Computed values

We ran rev-vdW-DF2 on adsorbed CH<sub>3</sub>CH<sub>2</sub>CH<sub>2</sub> on Sc–Si-terminated ScSi(010) (lattice constants ordered c < a < b) (remark: the program warned about an electronic state) and found that its shortest C–Sc bond length between adsorbate and surface is 2.33 angstrom, its shortest H–Sc bond length between adsorbate and surface is 2.27 angstrom and its maximum C-C bond length within the adsorbate is 1.53 angstrom.

We ran rev-vdW-DF2 on cyclo-CH<sub>2</sub>CH<sub>2</sub>CH<sub>2</sub>CH<sub>2</sub>CH<sub>2</sub> adsorbed on the Al/Sc-terminated Al<sub>3</sub>Sc(111) surface and found that its shortest C–Sc bond length between adsorbate and surface is 2.81 angstrom and its maximum C-C bond length within the adsorbate is 1.55 angstrom.